Computed values

r2SCAN gives monoclinic Sr₅CrN₅ [C2/m, #12] a nearest neighbours (Cr–N) of 1.73 Å and a nearest neighbours (Sr–N) of 2.51 Å.
r2SCAN gives orthorhombic Sr₃AlAs₃ [Cmce, #64] a r2SCAN gap without the coupling of 1.30 eV.
r2SCAN gives monoclinic Pd₆BAs₂ [P2₁/c, #14] a mean Bader basin volume (Pd) of 16.3 Å³, a mean Bader basin volume (B) of 6.1 Å³ and a mean Bader basin volume (As) of 15.4 Å³.
r2SCAN gives tetragonal LaRhPN [P4/nmm, #129] a colour CIELAB (L*) of 60, a colour CIELAB (a*) of 3, a colour CIELAB (b*) of -5 and a colour CIELAB (C*) of 6.
r2SCAN gives tetragonal MnPd₅Bi [P4/mmm, #123] a theoretical band gap of 0.00 eV.
r²SCAN+rVV10 gives triclinic C₁₆H₁₆O₁₄U [P-1, #2] a shear modulus of 10.7 GPa, a Young's modulus of 27.7 GPa, a Poisson ratio of 0.30, a density of 2.56 g/cm³, a hydrostatic bulk modulus of 18.0 GPa and a universal anisotropy index of 6.4.
r²SCAN+rVV10 gives orthorhombic CuPt₂Te₄ [Cmmm, #65] a unscreened plasma energy of free electrons of 2.04 eV, a least unscreened plasma energy over polarisations of 1.31 eV, a lowest plasmon of 17.61 eV, a sunlight absorbed by an opaque piece of 47 %, a daylight through a 10 nm film of 26 % and a width of hyperbolic range of 0.00 eV.
HSE06 predicts that Li2MgMnBr6 [R3] has a sizes of the largest moments within atomic spheres (Mn) of 4.57 μB.
r²SCAN+rVV10 gives LiBaBi [P63/mmc] an energy above hull of 0.0 meV/atom, a cohesive energy of 3.16 eV/atom, a density of 5.92 g/cm³ and a formation energy with spin-orbit coupling of -1.015 eV/atom.
r2SCAN gives rhombohedral Y₄ZnInAl₂ [R-3m, #166] a reflectance (450 nm) of 58 %, a reflectance (550 nm) of 58 %, a reflectance (633 nm) of 60 % and a reflectance (650 nm) of 60 %.
r²SCAN+U gives cubic Sr₂CrVO₆ [Fm-3m, #225] a gap slope with pressure of -14.2 meV/GPa, a theoretical gap slope with log volume of 2.64 eV, a theoretical least direct gap slope with log volume of 1.99 eV, a log moment slope with log volume of 0.34 and a hydrostatic bulk modulus of 185 GPa.
r²SCAN+rVV10 predicts that Li3SmTe3 [R-3] has an electrons per atom (filled shells, Sm 5d) of 1.9, an electrons per atom (filled shells, Te 5s) of 1.7, a band centre from the valence band top (filled shells, Te 5s) of -10.12 eV, an electrons per atom (filled shells, Te 5p) of 5.0 and a band centre from the valence band top (filled shells, Te 5p) of -1.66 eV.
HSE06 predicts that orthorhombic InWO₄ [Cmmm, #65] has a theoretical band gap of 1.88 eV.
r2SCAN gives monoclinic PbP₂O₇ [P2₁, #4] a nearest neighbours (P–O) of 1.51 Å and a nearest neighbours (Pb–O) of 2.13 Å.
r2SCAN gives triclinic La₈RuAg₂N [P-1, #2] an electrons per atom (filled shells, Ag 4d) of 9.7, a band centre from the Fermi level (filled shells, Ag 4d) of -5.21 eV, an electrons per atom (filled shells, N 2p) of 3.9 and a band centre from the Fermi level (filled shells, N 2p) of -3.23 eV.
r²SCAN+rVV10 predicts that hexagonal Ce₃Au₂Sb₃ [P6₃/mmc, #194] has a mean Bader basin volume (Ce) of 22.5 Å³, a mean Bader basin volume (Au) of 25.2 Å³ and a mean Bader basin volume (Sb) of 35.1 Å³.
r2SCAN gives orthorhombic BaNb₂Xe₅F₂₂ [Fmmm, #69] (remark: elastically unstable) an elastic constant (C44) of 8.7 GPa, an elastic constant (C55) of 10.8 GPa and an elastic constant (C66) of -0.8 GPa.
r²SCAN+rVV10 predicts that rhombohedral NaAg₂InCl₆ [R3, #146] has an electron mass (in the ab plane) of 0.42 m_e and an electron mass (along c) of 0.45 m_e.
HSE06 gives tetragonal MgBeSi₂As₄ [I-4, #82] a theoretical least direct gap of 1.79 eV and a theoretical band gap with spin-orbit coupling of 1.69 eV.
r²SCAN+rVV10 gives monoclinic Tl₂UGeSe₄ [P2/m, #10] a mean Bader charge (Tl) of 0.55 e, a mean Bader charge (U) of 1.93 e, a mean Bader charge (Ge) of 0.76 e and a mean Bader charge (Se) of -0.95 e.
r²SCAN+rVV10 predicts that orthorhombic CaLa₃Te₄ [Cmmm, #65] has an elastic constant (C44) of 14.4 GPa, an elastic constant (C55) of 64.0 GPa and an elastic constant (C66) of 14.2 GPa.
r²SCAN+rVV10 gives orthorhombic AgAuTe₂ [Immm, #71] a theoretical band gap with spin-orbit coupling of 0.00 eV.
r²SCAN+rVV10 predicts that cubic thallium hafnium chloride [Fm-3m, #225] has a field gradient Vzz (Tl) of 0.00 ×10²¹ V/m², a field gradient Vzz (Hf) of 0.00 ×10²¹ V/m², a field gradient Vzz (Cl) of 3.47 ×10²¹ V/m², a field gradient's asymmetry (Cl) of 0.00, a quadrupole coupling size (Cl) of 6.85 MHz and a highest NQR line (Cl) of 3.42 MHz.
r²SCAN+rVV10 predicts that monoclinic C₂H₅O₃Re [P2₁/c, #14] has a shear modulus of 5.9 GPa, a Young's modulus of 15.4 GPa, a Poisson ratio of 0.31, a density of 3.81 g/cm³, a hydrostatic bulk modulus of 13.3 GPa and a universal anisotropy index of 1.5.
r²SCAN+rVV10 shifted to the HSE06 gap gives SrPb2O2Br2 [C2/m] an onset of direct absorption at 1 per μm of 3.45 eV, a theoretical onset above band gap of 0.07 eV, an onset of direct absorption at 10 per μm of 4.45 eV, a direct absorption at 589 nm of 0.00 per μm and an efficiency of an ideal solar cell 0.5 μm thick by direct absorption of 1.4 %.
r2SCAN gives monoclinic Cs₂AgF₈ [C2/m, #12] a field gradient Vzz (Cs) of -9.50 ×10²¹ V/m², a field gradient's asymmetry (Cs) of 0.60, a quadrupole coupling size (Cs) of 0.788 MHz, a highest NQR line (Cs) of 0.162 MHz, a field gradient Vzz (Ag) of 1.98 ×10²¹ V/m² and a field gradient's asymmetry (Ag) of 0.25.
r²SCAN+rVV10 gives orthorhombic CsCuZrSeS₂ [Cmcm, #63] an energy of formation of -1.45 eV/atom.
r2SCAN predicts that monoclinic Ti₈C₃N₂ [C2/m, #12] has an absorption of a small sphere in water (400 to 700 nm) of 17 μm²/μm³ and an absorption of a small sphere in water (700 to 1350 nm) of 5.4 μm²/μm³.
r2SCAN gives ReB2-type RuB2 [P63/mmc] an interband ε2 (0.5 eV) of 47, an interband ε2 (0.75 eV) of 26, an interband ε2 (1 eV) of 19, an interband ε2 (1.25 eV) of 22, an interband ε2 (1.5 eV) of 13 and an interband ε2 (2 eV) of 21.
r²SCAN+U predicts that weberite-type Na₂MgCrF₇ has a volume of 12.2 Å³/atom.
r2SCAN gives RbK2ZnF6 [P21/c] a theoretical whole band gap of the insulating spin of 6.75 eV.
r²SCAN+rVV10 predicts that triclinic C₁₀H₁₈N₂O₂ [P-1, #2] has a distance to the next valence band of 0.07 eV.